We ran r2SCAN+rVV10 on the Ru(10-10) surface carrying 1.1 adsorbed chlorine atoms per nm², with no termination before adsorption (A = 0.92 nm² per surface cell) (remark: its electronic state is in doubt; r2SCAN+rVV10's magnetism here may be an artefact) and found that its number of broken back bonds per cell is 0.
When the Ir(100) surface carrying 0.9 adsorbed fluorine atoms per nm², with no termination before adsorption (A = 1.18 nm² per surface cell) is calculated with r2SCAN+rVV10, the number of broken back bonds per cell is 0.
We ran r2SCAN+rVV10 on initially bare 4H-SiC(11-20), after adsorbing 3.7 I per nm² (1.07 nm² cell) and found that its number of broken back bonds per cell is 0.
We ran r2SCAN+rVV10 on initially bare α-Al2O3(0001), after replacing 2.9 O per nm² by S (A = 1.37 nm² per surface cell) (remark: a rebuilt layer, which a real surface needn't reach) and found that its number of broken back bonds per cell is 6.
When the reconstructed C54 TiSi2(001) slab with 3.8 N per nm² adsorbed (A = 1.57 nm² per surface cell) is calculated with r2SCAN+rVV10 (remark: a rebuilt layer, which a real surface needn't reach), the number of broken back bonds per cell is 19.
When initially bare hexagonal La2O3(0001), after adsorbing 7.5 HCl per nm² (1.20 nm² cell) is calculated with r2SCAN+rVV10 (remark: a rebuilt layer, which a real surface needn't reach), the number of broken back bonds per cell is 28.
We ran r2SCAN+rVV10 on NbN (100) surface, bare before adsorption, with 20.6 × 10¹⁴ H atoms/cm² adsorbed (A = 0.78 nm² per surface cell) (remark: a rebuilt layer, which a real surface needn't reach) and found that its number of broken back bonds per cell is 12.
We ran r2SCAN+rVV10 on tetragonal SrTiO3(001) (TiO2 termination), clean at the outset, carrying 5.0 adsorbed HBr per nm² (A = 1.21 nm² per surface cell) (remark: a rebuilt layer, which a real surface needn't reach) and found that its number of broken back bonds per cell is 7.
We ran r2SCAN+rVV10 on initially bare α-quartz SiO2(0001), closed by siloxane bridges, after replacing 3.5 O per nm² by 2 Cl each (1.44 nm² cell) (remark: a rebuilt layer, which a real surface needn't reach) and found that its number of broken back bonds per cell is 13.
When GaN(10-10) with one F on each top Ga and one H on each top N, after 6.1 N per nm² are each replaced by 3 F (A = 0.99 nm² per surface cell) is calculated with r2SCAN+rVV10, the number of broken back bonds per cell is 0.
When initially unpassivated silicon (111), 2×2 adatom model with rest atoms, after adsorbing 5.2 iodine atoms per nm² (A = 1.53 nm² per surface cell) is calculated with r2SCAN+rVV10 (remark: a rebuilt layer, which a real surface needn't reach), the number of broken back bonds per cell is 7.
When the surface formed by adsorbing 3.5 N per nm² on clean NiSi(010) (Miller indices in the Pnma cell whose shortest axis is b) (A = 1.13 nm² per surface cell) is calculated with r2SCAN+rVV10 (remark: a rebuilt layer, which a real surface needn't reach; the starting surface has a lower form), the number of broken back bonds per cell is 8.
When initially bare Ge(100), with buckled dimers (p(2×2)), after adsorbing 6.3 S per nm² (1.28 nm² cell) is calculated with r2SCAN+rVV10 (remark: a rebuilt layer, which a real surface needn't reach), the number of broken back bonds per cell is 6.
We ran r2SCAN+rVV10 on the (111) surface of cubic bixbyite Y2O3, initially clean, following adsorption of 9.3 HBr nm⁻² (A = 1.94 nm² per surface cell) (remark: a rebuilt layer, which a real surface needn't reach) and found that its number of broken back bonds per cell is 18.
When the Cu(100) surface carrying 11.8 adsorbed fluorine atoms per nm², with no termination before adsorption (A = 1.01 nm² per surface cell) is calculated with r2SCAN+rVV10 (remark: a rebuilt layer, which a real surface needn't reach), the number of broken back bonds per cell is 4.
We ran r2SCAN+rVV10 on hydroxylated (001)-oriented monoclinic ZrO2 with 7.5 bridging OH nm⁻², plus 5.6 adsorbed HF nm⁻² (A = 1.07 nm² per surface cell) (remark: a lower structure may exist; a rebuilt layer, which a real surface needn't reach) and found that its number of broken back bonds per cell is 2.
We ran r2SCAN+rVV10 on the hydroxylated MgO(111) surface (13.1 bridging OH per nm²) after substitution of 13.1 OH per nm² with Cl (A = 0.92 nm² per surface cell) (remark: a rebuilt layer, which a real surface needn't reach) and found that its number of broken back bonds per cell is 8.
We ran r2SCAN+rVV10 on reconstructed amorphous Si3N4 containing F and NH, after substituting 3 F for each of 1.7 N per nm² (A = 1.16 nm² per surface cell) (remark: a rebuilt layer, which a real surface needn't reach; one patch of a glass that a learned potential made) and found that its number of broken back bonds per cell is 3.
We ran r2SCAN+rVV10 on fluorinated TiO2(anatase)(001), 4.7 terminal F per nm², with 0.8 O per nm² replaced by 2 F each (A = 1.28 nm² per surface cell) (remark: a rebuilt layer, which a real surface needn't reach) and found that its number of broken back bonds per cell is 2.